rev-vdW-DF2//r2SCAN+rVV10 predicts that the etch step *TiF + HCl(g) → *TiF-Cl + H (on 1 O) (HCl splitting its H-Cl bond) on fluorinated TiO2(anatase)(001), 4.7 nm⁻² terminal F (A = 1.28 nm² per surface cell) (remark: not checked against measurements) has an adsorption energy of the unreacted molecule (negative = exothermic) of -0.32 eV and a reaction energy from the separated reactants to the product of -0.59 eV. G0W0@ωB97X-D3(BJ)//ωB97X-D3(BJ) gives gaseous ReO2Cl3 (name: trichlorodioxorhenium) (remark: not checked against measurements) an ionisation energy of occupied level 13, counted from the highest, degenerate levels grouped of 16.7 eV, an ionisation energy of occupied level 14, counted from the highest, degenerate levels grouped of 17.0 eV, an ionisation energy of occupied level 15, counted from the highest, degenerate levels grouped of 25.3 eV, an ionisation energy of occupied level 16, counted from the highest, degenerate levels grouped of 26.0 eV and an ionisation energy of occupied level 17, counted from the highest, degenerate levels grouped of 30.7 eV. r2SCAN on HSE06 geometries predicts that a Mo-for-Ti substitution in tetragonal SrTiO3 (I4/mcm) (charge -1, spin 3/2, about C4h symmetry, nucleus: O with 1 Ti at 1.88 Å, 1 Mo at 2.02 Å and 4 Sr at 2.78 to 2.80 Å, 2.02 Å from the atom with the most spin, mean of 6 alike) (remark: some of the distortion may be the host's own) has a ¹⁷O NQCC of -1.06 MHz and a net unpaired spin inside the atomic Voronoi polyhedron of 0.053 electrons. ωB97X-D3(BJ) gives the transition state of the gas-phase protolysis GeH4 + H2O2 → GeH3OOH + H2 (singlet path) a H···H distance (forming bond) of 1.06 Å and a H-H Mayer bond order (forming bond) of 0.44. r2SCAN+rVV10 gives a 5-layer stack of H-MoTe2 in AbA CaC AbA BcB CaC stacking (anion positions in capital letters, lowest atomic plane first) (remark: not checked against measurements) a VBM at Γ relative to the vacuum level above of -5.060 eV, a contribution of layer 1 from the bottom to the valence band maximum of 0.00 %, a contribution of layer 2 from the bottom to the valence band maximum of 3 %, a contribution of layer 3 from the bottom to the valence band maximum of 22 %, a contribution of layer 4 from the bottom to the valence band maximum of 52 % and a contribution of layer 5 from the bottom to the valence band maximum of 23 %. RPBE//r2SCAN+rVV10 predicts that the etch step (*Si)3Si(OH) + HF(g) + H2O(g) → (*Si)3SiF + H2O(g) + H2O(g) (HF replacing OH, with H2O as the proton's relay) on OH-Si(111) (every atop Si site bearing one OH) (1.15 nm² slab model) (remark: r2SCAN+rVV10 missed its lab check on barriers; a higher saddle may lie on the way) has a reaction barrier measured from the adsorbed initial state of 1.10 eV, a TS energy relative to isolated reactants of 0.28 eV, an energy barrier for the back reaction from the adsorbed product complex of 1.13 eV and an overall activation energy (maximum energy rise from any state to any later state, desorption included) of 1.10 eV. RPBE ΔSCF on r2SCAN+rVV10 geometries predicts that a surface Ir atom (bonded to 9 Ir, and to O of the adsorbate; 1.2 Å below the adsorbate-free surface's top heavy atom; one of 3 alike) beside intact adsorbed Ti(OMe)4 on O-covered Ir(111) (0.25 ML, fcc sites, 2×2) (surface concentration Γ = 0.98 nm⁻²) (remark: its lab check passed, but had no case like this; a bond of the surface opens) has an Ir 4f7/2 BE (vs. EF, one-point calibration to experiment) of 60.76 eV and an Ir 4f7/2 binding energy shift relative to the substrate peak of -0.05 eV. RPBE//rev-vdW-DF2 gives C2H4(ads) on HfSi(210) (Si-term., b < c < a) (remark: the same calculation in rev-vdW-DF2 missed its lab check) an adsorption energy ΔE_ads (exothermic negative) of -0.27 eV and a formation energy relative to CH4(g) and H2(g) of 2.16 eV. PBEsol ΔSCF on r2SCAN geometries gives the S-S pair (S_{N}–S_{N}) in Al1 N1 (charge 0, atom: S with 4 Al at 2.14 to 2.25 Å, part of the defect) (remark: such values missed their lab check, which had only other elements) a S 2p binding energy minus that of sulfur substituting for nitrogen in charge state +1 of -1.26 eV. LAK on r2SCAN geometries gives an O atom (bonded to 3 Ga; 2.73 Å from the defect) at an O vacancy holding one H (charge +1; as H on metal; the missing O was bonded to 2 Ga and 1 Zn; nearest metals Ga at 1.7 Å, Zn at 2.0 Å, Ga at 2.5 Å, Ga at 2.8 Å and Ga at 3.2 Å) in a-GaZnO (Ga:Zn = 5:1) (remark: such values missed their lab check; a learned potential made the glass) an oxygen-17 quadrupolar coupling C_Q of 5.46 MHz. rev-vdW-DF2 predicts that Br in place of one Ti atom 4.2 Å below the TiN(100) surface (remark: this method missed its lab check on pure metals) has a substitutional formation energy E_f (μ_Br from gaseous HBr minus 1/2 H2, μ_Ti from bulk solid Ti) of 9.84 eV. DLPNO-CCSD(T)/CBS//B3LYP-D4 plus ωB97M-V/SMD solvation predicts that the aqueous reaction Si(OH)(NH2)2(N(SiH3)2) + H2O2 → Si(OH)(NH2)2(OOH) + SiH3(NHSiH3) (undissociated molecules at 1 mol/L in pure water, no explicit solvent) (remark: checked against only a few measurements) has a reaction Gibbs energy ΔrG at 25 °C of -21.6 kJ/mol.